Task: estimate the r²SCAN with spin–orbit coupling + Boltzmann transport with a constant mean free path result for trigonal Li₅In₄ in P3̄m1 (structure optimized with r2SCAN) (remark: the same calculation in r2SCAN missed its lab check).
Answer: ordinary Hall coefficient for B ∥ a and ωcτ ≪ 1 at 295 K (RH < 0 for electrons) 5.37 ×10⁻¹⁰ m³/C, ordinary Hall coefficient R0 in the low-field limit (T = 295 K, H ∥ c, negative for electrons) 12.4 ×10⁻¹⁰ m³/C and ordinary Hall coefficient R0 in the weak-field limit at 295 K, averaged over directions (negative for electron-like carriers) 7.72 ×10⁻¹⁰ m³/C

Task: estimate the PBEsol + Boltzmann transport with a constant mean free path result for tetragonal CaCu₄P₂ in P4₂/mnm (structure optimized with r2SCAN) (remark: the same calculation in r2SCAN missed its lab check; so anisotropic that a polycrystal's value can lie far from the mean).
Answer: ordinary Hall coefficient for B ∥ a and ωcτ ≪ 1 at 295 K (RH < 0 for electrons) -0.635 ×10⁻¹⁰ m³/C, ordinary Hall coefficient R0 in the low-field limit (T = 295 K, H ∥ c, negative for electrons) -16.5 ×10⁻¹⁰ m³/C and ordinary Hall coefficient R0 in the weak-field limit at 295 K, averaged over directions (negative for electron-like carriers) -5.93 ×10⁻¹⁰ m³/C

Q: What does LAK + Boltzmann transport with a constant relaxation time give for hexagonal ScRuSi in P6̄2m (structure optimized with r2SCAN) (remark: the same calculation in r2SCAN missed its lab check on Hall coefficients for a constant mean free path; the mean Hall coefficient's sign depends on the scattering that is assumed; so anisotropic that a polycrystal's value can lie far from the mean)?
A: The ordinary Hall coefficient for B ∥ a and ωcτ ≪ 1 at 295 K (RH < 0 for electrons) is 8.28 ×10⁻¹⁰ m³/C, the ordinary Hall coefficient R0 in the low-field limit (T = 295 K, H ∥ c, negative for electrons) is 24.5 ×10⁻¹⁰ m³/C and the ordinary Hall coefficient R0 in the weak-field limit at 295 K, averaged over directions (negative for electron-like carriers) is 13.7 ×10⁻¹⁰ m³/C.

Task: estimate the r²SCAN + Boltzmann transport with a constant mean free path result for orthorhombic Pt₅Al₃ in Pbam (after r2SCAN structural relaxation, unit cell with c < a < b) (remark: this method missed its lab check).
Answer: ordinary Hall coefficient for B ∥ a and ωcτ ≪ 1 at 295 K (RH < 0 for electrons) -8.48 ×10⁻¹⁰ m³/C, normal Hall coefficient at 295 K (low field along b, negative for n-type conduction) -4.95 ×10⁻¹⁰ m³/C, ordinary Hall coefficient R0 in the low-field limit (T = 295 K, H ∥ c, negative for electrons) -3.42 ×10⁻¹⁰ m³/C and ordinary Hall coefficient R0 in the weak-field limit at 295 K, averaged over directions (negative for electron-like carriers) -5.62 ×10⁻¹⁰ m³/C

Q: What does r²SCAN + Boltzmann transport with a constant relaxation time give for klockmannite CuSe in P63/mmc (r2SCAN structure) (remark: this method missed its lab check on Hall coefficients for a constant mean free path; so anisotropic that a polycrystal's value can lie far from the mean)?
A: The ordinary Hall coefficient for B ∥ a and ωcτ ≪ 1 at 295 K (RH < 0 for electrons) is 4.11 ×10⁻¹⁰ m³/C, the ordinary Hall coefficient R0 in the low-field limit (T = 295 K, H ∥ c, negative for electrons) is 7.71 ×10⁻¹⁰ m³/C and the ordinary Hall coefficient R0 in the weak-field limit at 295 K, averaged over directions (negative for electron-like carriers) is 5.31 ×10⁻¹⁰ m³/C.

Q: What does PBEsol + Boltzmann transport with a constant relaxation time give for orthorhombic Ni₅Al₃ in Cmmm (after r2SCAN structural relaxation, unit cell with c < a < b) (remark: the same calculation in r2SCAN missed its lab check on Hall coefficients for a constant mean free path)?
A: The ordinary Hall coefficient for B ∥ a and ωcτ ≪ 1 at 295 K (RH < 0 for electrons) is -0.621 ×10⁻¹⁰ m³/C, the normal Hall coefficient at 295 K (low field along b, negative for n-type conduction) is -2.80 ×10⁻¹⁰ m³/C, the ordinary Hall coefficient R0 in the low-field limit (T = 295 K, H ∥ c, negative for electrons) is -0.529 ×10⁻¹⁰ m³/C and the ordinary Hall coefficient R0 in the weak-field limit at 295 K, averaged over directions (negative for electron-like carriers) is -1.32 ×10⁻¹⁰ m³/C.

Task: estimate the PBEsol + Boltzmann transport with a constant mean free path result for NaBi in P4/mmm (r2SCAN structure) (remark: the same calculation in r2SCAN missed its lab check; without dispersion, so weakly bound layers or chains may lie too far apart; the lattice has imaginary phonons at 295 K in one or more functionals; a component's sign depends on the scattering that is assumed; so anisotropic that a polycrystal's value can lie far from the mean).
Answer: ordinary Hall coefficient for B ∥ a and ωcτ ≪ 1 at 295 K (RH < 0 for electrons) 2.55 ×10⁻¹⁰ m³/C, ordinary Hall coefficient R0 in the low-field limit (T = 295 K, H ∥ c, negative for electrons) 0.051 ×10⁻¹⁰ m³/C and ordinary Hall coefficient R0 in the weak-field limit at 295 K, averaged over directions (negative for electron-like carriers) 1.72 ×10⁻¹⁰ m³/C

Q: What does HSE06 + Boltzmann transport with a constant relaxation time give for TiRhSi in Pnma (r2SCAN structure, axes b < a < c) (remark: the same calculation in r2SCAN missed its lab check on Hall coefficients for a constant mean free path; a component's sign depends on the scattering that is assumed)?
A: The ordinary Hall coefficient for B ∥ a and ωcτ ≪ 1 at 295 K (RH < 0 for electrons) is -0.465 ×10⁻¹⁰ m³/C, the normal Hall coefficient at 295 K (low field along b, negative for n-type conduction) is 2.61 ×10⁻¹⁰ m³/C, the ordinary Hall coefficient R0 in the low-field limit (T = 295 K, H ∥ c, negative for electrons) is 0.432 ×10⁻¹⁰ m³/C and the ordinary Hall coefficient R0 in the weak-field limit at 295 K, averaged over directions (negative for electron-like carriers) is 0.858 ×10⁻¹⁰ m³/C.

Task: estimate the LAK + Boltzmann transport with a constant mean free path result for NiCuSb2 in P-3m1 (r2SCAN structure) (remark: the same calculation in r2SCAN missed its lab check; the mean Hall coefficient's sign depends on the scattering that is assumed).
Answer: ordinary Hall coefficient for B ∥ a and ωcτ ≪ 1 at 295 K (RH < 0 for electrons) 1.43 ×10⁻¹⁰ m³/C, ordinary Hall coefficient R0 in the low-field limit (T = 295 K, H ∥ c, negative for electrons) 1.57 ×10⁻¹⁰ m³/C and ordinary Hall coefficient R0 in the weak-field limit at 295 K, averaged over directions (negative for electron-like carriers) 1.48 ×10⁻¹⁰ m³/C

Task: estimate the r²SCAN with spin–orbit coupling + Boltzmann transport with a constant relaxation time result for monoclinic NiBi₂ in C2/m (r²SCAN geometry, b < c < a setting) (remark: the same calculation in r2SCAN missed its lab check on Hall coefficients for a constant mean free path; the mean Hall coefficient's sign depends on the scattering that is assumed).
Answer: ordinary Hall coefficient R0 in the weak-field limit at 295 K, averaged over directions (negative for electron-like carriers) -2.53 ×10⁻¹⁰ m³/C

Q: What does LAK + Boltzmann transport with a constant relaxation time give for orthorhombic IrIn₃ in Pnma (after r2SCAN structural relaxation, unit cell with c < a < b) (remark: the same calculation in r2SCAN missed its lab check on Hall coefficients for a constant mean free path)?
A: The ordinary Hall coefficient for B ∥ a and ωcτ ≪ 1 at 295 K (RH < 0 for electrons) is 2.10 ×10⁻¹⁰ m³/C, the normal Hall coefficient at 295 K (low field along b, negative for n-type conduction) is 3.12 ×10⁻¹⁰ m³/C, the ordinary Hall coefficient R0 in the low-field limit (T = 295 K, H ∥ c, negative for electrons) is 5.66 ×10⁻¹⁰ m³/C and the ordinary Hall coefficient R0 in the weak-field limit at 295 K, averaged over directions (negative for electron-like carriers) is 3.63 ×10⁻¹⁰ m³/C.

Q: What does PBEsol + Boltzmann transport with electron-phonon scattering give for tetragonal HgCd₂ in I4/mmm (remark: the same calculation in r2SCAN missed its lab check on Hall coefficients for a constant mean free path; the functionals disagree on the Hall coefficient's sign)?
A: The ordinary Hall coefficient for B ∥ a and ωcτ ≪ 1 at 295 K (RH < 0 for electrons) is 0.268 ×10⁻¹⁰ m³/C, the ordinary Hall coefficient R0 in the low-field limit (T = 295 K, H ∥ c, negative for electrons) is -0.301 ×10⁻¹⁰ m³/C, the ordinary Hall coefficient R0 in the weak-field limit at 295 K, averaged over directions (negative for electron-like carriers) is 0.078 ×10⁻¹⁰ m³/C and the 295 K Hall mobility calculated from directional means (phonon scattering only) is 0.70 cm²/Vs.

Task: estimate the HSE06 + Boltzmann transport with a constant mean free path result for C15 ZrMo₂ (structure optimized with r2SCAN) (remark: the same calculation in r2SCAN missed its lab check).
Answer: ordinary Hall effect (OHE) coefficient at 295 K (weak field, negative for electrons) -0.106 ×10⁻¹⁰ m³/C

Task: estimate the PBEsol + Boltzmann transport with a constant relaxation time result for La2PI2 in P-3m1 (r2SCAN structure) (remark: the same calculation in r2SCAN missed its lab check on Hall coefficients for a constant mean free path; without dispersion, so weakly bound layers or chains may lie too far apart; so anisotropic that a polycrystal's value can lie far from the mean; numerically unsure, as it hardly conducts in one direction).
Answer: ordinary Hall coefficient for B ∥ a and ωcτ ≪ 1 at 295 K (RH < 0 for electrons) -3.67 ×10⁻¹⁰ m³/C, ordinary Hall coefficient R0 in the low-field limit (T = 295 K, H ∥ c, negative for electrons) -8.59 ×10⁻¹⁰ m³/C and ordinary Hall coefficient R0 in the weak-field limit at 295 K, averaged over directions (negative for electron-like carriers) -5.31 ×10⁻¹⁰ m³/C

Q: What does LAK + Boltzmann transport with a constant relaxation time give for LaOs2B2 in Fddd (r2SCAN structure, axes a < b < c) (remark: the same calculation in r2SCAN missed its lab check on Hall coefficients for a constant mean free path; the mean Hall coefficient's sign depends on the scattering that is assumed; so anisotropic that a polycrystal's value can lie far from the mean)?
A: The ordinary Hall coefficient for B ∥ a and ωcτ ≪ 1 at 295 K (RH < 0 for electrons) is -3.79 ×10⁻¹⁰ m³/C, the normal Hall coefficient at 295 K (low field along b, negative for n-type conduction) is -2.45 ×10⁻¹⁰ m³/C, the ordinary Hall coefficient R0 in the low-field limit (T = 295 K, H ∥ c, negative for electrons) is -0.475 ×10⁻¹⁰ m³/C and the ordinary Hall coefficient R0 in the weak-field limit at 295 K, averaged over directions (negative for electron-like carriers) is -2.24 ×10⁻¹⁰ m³/C.

Task: estimate the r²SCAN + Boltzmann transport with a constant relaxation time result for cubic Li₂AgIn in F4̄3m (structure optimized with r2SCAN) (remark: this method missed its lab check on Hall coefficients for a constant mean free path).
Answer: ordinary Hall effect (OHE) coefficient at 295 K (weak field, negative for electrons) 1.04 ×10⁻¹⁰ m³/C

Q: What does HSE06 + Boltzmann transport with a constant mean free path give for hexagonal Pt₂Si₃ in P6₃/mmc (structure optimized with r2SCAN) (remark: the same calculation in r2SCAN missed its lab check)?
A: The ordinary Hall coefficient for B ∥ a and ωcτ ≪ 1 at 295 K (RH < 0 for electrons) is 2.34 ×10⁻¹⁰ m³/C, the ordinary Hall coefficient R0 in the low-field limit (T = 295 K, H ∥ c, negative for electrons) is 0.279 ×10⁻¹⁰ m³/C and the ordinary Hall coefficient R0 in the weak-field limit at 295 K, averaged over directions (negative for electron-like carriers) is 1.65 ×10⁻¹⁰ m³/C.

Task: estimate the PBEsol + Boltzmann transport with a constant mean free path result for La2NiGa10 in I4/mmm (r2SCAN structure) (remark: the same calculation in r2SCAN missed its lab check; a component's sign depends on the scattering that is assumed; so anisotropic that a polycrystal's value can lie far from the mean).
Answer: ordinary Hall coefficient for B ∥ a and ωcτ ≪ 1 at 295 K (RH < 0 for electrons) 9.99 ×10⁻¹⁰ m³/C, ordinary Hall coefficient R0 in the low-field limit (T = 295 K, H ∥ c, negative for electrons) -0.348 ×10⁻¹⁰ m³/C and ordinary Hall coefficient R0 in the weak-field limit at 295 K, averaged over directions (negative for electron-like carriers) 6.54 ×10⁻¹⁰ m³/C

Q: What does PBEsol + Boltzmann transport with a constant relaxation time give for SrAg in Pnma (r2SCAN structure, axes b < c < a) (remark: the same calculation in r2SCAN missed its lab check on Hall coefficients for a constant mean free path)?
A: The ordinary Hall coefficient for B ∥ a and ωcτ ≪ 1 at 295 K (RH < 0 for electrons) is 3.30 ×10⁻¹⁰ m³/C, the normal Hall coefficient at 295 K (low field along b, negative for n-type conduction) is -2.17 ×10⁻¹⁰ m³/C, the ordinary Hall coefficient R0 in the low-field limit (T = 295 K, H ∥ c, negative for electrons) is 1.83 ×10⁻¹⁰ m³/C and the ordinary Hall coefficient R0 in the weak-field limit at 295 K, averaged over directions (negative for electron-like carriers) is 0.987 ×10⁻¹⁰ m³/C.

Task: estimate the PBEsol + Boltzmann transport with a constant relaxation time result for tetragonal ZrNiP₂ in P4/nmm (structure optimized with r2SCAN) (remark: the same calculation in r2SCAN missed its lab check on Hall coefficients for a constant mean free path; a component's sign depends on the scattering that is assumed; so anisotropic that a polycrystal's value can lie far from the mean).
Answer: ordinary Hall coefficient for B ∥ a and ωcτ ≪ 1 at 295 K (RH < 0 for electrons) -3.51 ×10⁻¹⁰ m³/C, ordinary Hall coefficient R0 in the low-field limit (T = 295 K, H ∥ c, negative for electrons) -3.80 ×10⁻¹⁰ m³/C and ordinary Hall coefficient R0 in the weak-field limit at 295 K, averaged over directions (negative for electron-like carriers) -3.61 ×10⁻¹⁰ m³/C

Q: What does HSE06 + Boltzmann transport with a constant relaxation time give for tetragonal ZrH₂ (structure optimized with r2SCAN) (remark: the same calculation in r2SCAN missed its lab check on Hall coefficients for a constant mean free path)?
A: The ordinary Hall coefficient for B ∥ a and ωcτ ≪ 1 at 295 K (RH < 0 for electrons) is -5.08 ×10⁻¹⁰ m³/C, the ordinary Hall coefficient R0 in the low-field limit (T = 295 K, H ∥ c, negative for electrons) is -12.4 ×10⁻¹⁰ m³/C and the ordinary Hall coefficient R0 in the weak-field limit at 295 K, averaged over directions (negative for electron-like carriers) is -7.53 ×10⁻¹⁰ m³/C.

Task: estimate the PBEsol + Boltzmann transport with a constant mean free path result for orthorhombic CaRhSn₂ in Cmcm (r2SCAN cell and atomic positions, with b > c > a) (remark: the same calculation in r2SCAN missed its lab check; a component's sign depends on the scattering that is assumed).
Answer: ordinary Hall coefficient for B ∥ a and ωcτ ≪ 1 at 295 K (RH < 0 for electrons) -2.06 ×10⁻¹⁰ m³/C, normal Hall coefficient at 295 K (low field along b, negative for n-type conduction) 4.31 ×10⁻¹⁰ m³/C, ordinary Hall coefficient R0 in the low-field limit (T = 295 K, H ∥ c, negative for electrons) 2.36 ×10⁻¹⁰ m³/C and ordinary Hall coefficient R0 in the weak-field limit at 295 K, averaged over directions (negative for electron-like carriers) 1.54 ×10⁻¹⁰ m³/C

Q: What does PBEsol + Boltzmann transport with a constant mean free path give for Heusler LuCu₂In (structure optimized with r2SCAN) (remark: the same calculation in r2SCAN missed its lab check; the mean Hall coefficient's sign depends on the scattering that is assumed)?
A: The ordinary Hall effect (OHE) coefficient at 295 K (weak field, negative for electrons) is 0.912 ×10⁻¹⁰ m³/C.

Task: estimate the r²SCAN with spin–orbit coupling + Boltzmann transport with a constant relaxation time result for orthorhombic LaPtGa in Pnma (r2SCAN cell and atomic positions, with c > a > b) (remark: the same calculation in r2SCAN missed its lab check on Hall coefficients for a constant mean free path; the mean Hall coefficient's sign depends on the scattering that is assumed).
Answer: ordinary Hall coefficient for B ∥ a and ωcτ ≪ 1 at 295 K (RH < 0 for electrons) 5.87 ×10⁻¹⁰ m³/C, normal Hall coefficient at 295 K (low field along b, negative for n-type conduction) -1.22 ×10⁻¹⁰ m³/C, ordinary Hall coefficient R0 in the low-field limit (T = 295 K, H ∥ c, negative for electrons) 5.42 ×10⁻¹⁰ m³/C and ordinary Hall coefficient R0 in the weak-field limit at 295 K, averaged over directions (negative for electron-like carriers) 3.36 ×10⁻¹⁰ m³/C

Task: estimate the r²SCAN with spin–orbit coupling + Boltzmann transport with a constant relaxation time result for hexagonal LaPd₂Ga₃ in P6/mmm (structure optimized with r2SCAN) (remark: the same calculation in r2SCAN missed its lab check on Hall coefficients for a constant mean free path).
Answer: ordinary Hall coefficient for B ∥ a and ωcτ ≪ 1 at 295 K (RH < 0 for electrons) 1.24 ×10⁻¹⁰ m³/C, ordinary Hall coefficient R0 in the low-field limit (T = 295 K, H ∥ c, negative for electrons) 0.727 ×10⁻¹⁰ m³/C and ordinary Hall coefficient R0 in the weak-field limit at 295 K, averaged over directions (negative for electron-like carriers) 1.07 ×10⁻¹⁰ m³/C

Task: estimate the PBEsol + Boltzmann transport with a constant mean free path result for Y3Pt2Ga9 in Immm (r2SCAN structure, axes a < b < c) (remark: the same calculation in r2SCAN missed its lab check; a component's sign depends on the scattering that is assumed; so anisotropic that a polycrystal's value can lie far from the mean).
Answer: ordinary Hall coefficient for B ∥ a and ωcτ ≪ 1 at 295 K (RH < 0 for electrons) 4.72 ×10⁻¹⁰ m³/C, normal Hall coefficient at 295 K (low field along b, negative for n-type conduction) 1.14 ×10⁻¹⁰ m³/C, ordinary Hall coefficient R0 in the low-field limit (T = 295 K, H ∥ c, negative for electrons) -0.597 ×10⁻¹⁰ m³/C and ordinary Hall coefficient R0 in the weak-field limit at 295 K, averaged over directions (negative for electron-like carriers) 1.75 ×10⁻¹⁰ m³/C

Q: What does r²SCAN with spin–orbit coupling + Boltzmann transport with a constant mean free path give for hexagonal YRh₃ in P6₃/mmc (structure optimized with r2SCAN) (remark: the same calculation in r2SCAN missed its lab check)?
A: The ordinary Hall coefficient for B ∥ a and ωcτ ≪ 1 at 295 K (RH < 0 for electrons) is -1.61 ×10⁻¹⁰ m³/C, the ordinary Hall coefficient R0 in the low-field limit (T = 295 K, H ∥ c, negative for electrons) is 2.80 ×10⁻¹⁰ m³/C and the ordinary Hall coefficient R0 in the weak-field limit at 295 K, averaged over directions (negative for electron-like carriers) is -0.141 ×10⁻¹⁰ m³/C.

Q: What does r²SCAN with spin–orbit coupling + Boltzmann transport with a constant mean free path give for L12 Al₃Zr in Pm3̄m (structure optimized with r2SCAN) (remark: the same calculation in r2SCAN missed its lab check)?
A: The ordinary Hall effect (OHE) coefficient at 295 K (weak field, negative for electrons) is -2.43 ×10⁻¹⁰ m³/C.

Q: What does LAK + Boltzmann transport with a constant relaxation time give for orthorhombic CaPtGe₂ in Immm (structure optimized with r2SCAN, axes chosen so that c > b > a) (remark: the same calculation in r2SCAN missed its lab check on Hall coefficients for a constant mean free path; a component's sign depends on the scattering that is assumed; so anisotropic that a polycrystal's value can lie far from the mean)?
A: The ordinary Hall coefficient for B ∥ a and ωcτ ≪ 1 at 295 K (RH < 0 for electrons) is -3.05 ×10⁻¹⁰ m³/C, the normal Hall coefficient at 295 K (low field along b, negative for n-type conduction) is 1.93 ×10⁻¹⁰ m³/C, the ordinary Hall coefficient R0 in the low-field limit (T = 295 K, H ∥ c, negative for electrons) is 0.736 ×10⁻¹⁰ m³/C and the ordinary Hall coefficient R0 in the weak-field limit at 295 K, averaged over directions (negative for electron-like carriers) is -0.129 ×10⁻¹⁰ m³/C.

Q: What does LAK + Boltzmann transport with a constant relaxation time give for tetragonal YTe₂ in P4/nmm (structure optimized with r2SCAN) (remark: the same calculation in r2SCAN missed its lab check on Hall coefficients for a constant mean free path; without dispersion, so weakly bound layers or chains may lie too far apart; may not be converged; so anisotropic that a polycrystal's value can lie far from the mean; numerically unsure, as it hardly conducts in one direction)?
A: The ordinary Hall coefficient for B ∥ a and ωcτ ≪ 1 at 295 K (RH < 0 for electrons) is -15.1 ×10⁻¹⁰ m³/C, the ordinary Hall coefficient R0 in the low-field limit (T = 295 K, H ∥ c, negative for electrons) is 1.01 ×10⁻¹⁰ m³/C and the ordinary Hall coefficient R0 in the weak-field limit at 295 K, averaged over directions (negative for electron-like carriers) is -9.76 ×10⁻¹⁰ m³/C.

Task: estimate the PBEsol + Boltzmann transport with a constant mean free path result for hexagonal Pt₂Sn₃ in P6₃/mmc (structure optimized with r2SCAN) (remark: the same calculation in r2SCAN missed its lab check; so anisotropic that a polycrystal's value can lie far from the mean).
Answer: ordinary Hall coefficient for B ∥ a and ωcτ ≪ 1 at 295 K (RH < 0 for electrons) -0.140 ×10⁻¹⁰ m³/C, ordinary Hall coefficient R0 in the low-field limit (T = 295 K, H ∥ c, negative for electrons) -0.206 ×10⁻¹⁰ m³/C and ordinary Hall coefficient R0 in the weak-field limit at 295 K, averaged over directions (negative for electron-like carriers) -0.162 ×10⁻¹⁰ m³/C

Task: estimate the LAK + Boltzmann transport with a constant mean free path result for hexagonal LiAu₃Sn₄ in P6₃mc (structure optimized with r2SCAN) (remark: the same calculation in r2SCAN missed its lab check; so anisotropic that a polycrystal's value can lie far from the mean).
Answer: ordinary Hall coefficient for B ∥ a and ωcτ ≪ 1 at 295 K (RH < 0 for electrons) 0.993 ×10⁻¹⁰ m³/C, ordinary Hall coefficient R0 in the low-field limit (T = 295 K, H ∥ c, negative for electrons) 6.23 ×10⁻¹⁰ m³/C and ordinary Hall coefficient R0 in the weak-field limit at 295 K, averaged over directions (negative for electron-like carriers) 2.74 ×10⁻¹⁰ m³/C